Computed values

* potassium silver tantalum selenide (K<sub>3</sub>Ag<sub>3</sub>Ta<sub>2</sub>Se<sub>8</sub>) (C2/c): r²SCAN+rVV10 Ta–Se nearest-neighbor distance 2.39 angstrom, Ag–Se nearest-neighbor distance 2.62 angstrom, K–Se nearest-neighbor distance 3.34 angstrom
* Ca<sub>2</sub>Pt<sub>4</sub>Ge<sub>3</sub>Sb (P-4m2): DFT (r2SCAN) reflectance (λ = 450 nm) 46 %, reflectance (λ = 550 nm) 52 %, reflectance (λ = 633 nm) 64 %, reflectance (λ = 650 nm) 66 %
* gold indium antimonide (Au<sub>3</sub>InSb) (Cmcm): DFT (r2SCAN) gold 5d occupation number per atom 9.7, centre of gravity of the occupied Au 5d states with respect to the Fermi energy -4.69 eV, indium 5s occupation number per atom 1.4, centre of gravity of the occupied In 5s states with respect to the Fermi energy -5.76 eV, indium 5p occupation number per atom 2.1, centre of gravity of the occupied In 5p states with respect to the Fermi energy -3.73 eV
* magnesium indium fluoride (MgInF<sub>3</sub>) (C2/m): r²SCAN+rVV10 rigidity modulus 14.1 GPa, Young's modulus E 35.6 GPa, negative ratio of transverse to axial strain 0.26, density 4.12 g/cc, bulk modulus 20.3 GPa, universal elastic anisotropy index 3.1
* intermetallic NbIr<sub>7</sub> (Fm-3m): DFT (r2SCAN) interband ε<sub>2</sub> at 3 eV 27, interband ε<sub>2</sub> at 5 eV 8.9
* intermetallic Ta<sub>2</sub>Ru<sub>3</sub>Rh<sub>3</sub> (Pmmm): DFT (r2SCAN) unscreened Drude plasma energy 5.90 eV, smallest eigenvalue of the unscreened plasma frequency tensor 5.09 eV, position of the lowest plasmon resonance 10.26 eV, percentage of solar radiation absorbed by an opaque slab 35 %, T<sub>vis</sub> of a 10 nm film 13 %, spectral width of the hyperbolic regime 0.00 eV
* Eu3O(OH)4 (P-3m1): r²SCAN+rVV10 percentage of solar radiation absorbed by an opaque slab 85 %, T<sub>vis</sub> of a 10 nm film 81 %, spectral width of the hyperbolic regime 0.00 eV, average interband ε₂ between 800 and 2500 nm 4.3
* intermetallic Ti<sub>9</sub>Ta<sub>4</sub>Al<sub>11</sub> (Cmmm): DFT (r2SCAN) magnetic moment 0.09 μB/atom
* CeY2S5 (Cmcm): r²SCAN+rVV10 heat of formation -2.18 eV/atom
* Cs2AgClF8 (Immm): DFT (r2SCAN) cesium 5p occupation number per atom 6.0, mean energy of the filled cesium 5p states measured from the valence band edge -5.03 eV, silver 4d occupation number per atom 8.9, mean energy of the filled silver 4d states measured from the valence band edge -3.42 eV, chlorine 3p occupation number per atom 3.5, mean energy of the filled chlorine 3p states measured from the valence band edge -4.34 eV
* Ca3PbSe4 (Cmmm): r²SCAN+rVV10 electron m* (∥ c) 0.35 m_e, m<sub>e</sub>*[100] 0.37 m_e, electron mass parallel to the b-axis 1.2 m_e
* SbP<sub>2</sub>O<sub>7</sub> (Pna2<sub>1</sub>): DFT (r2SCAN) ΔE<sub>hull</sub> 0.0 meV atom⁻¹, cohesive energy of the solid 4.98 eV/atom, density 3.73 g/cc, spin-orbit-corrected formation energy per atom -2.051 eV/atom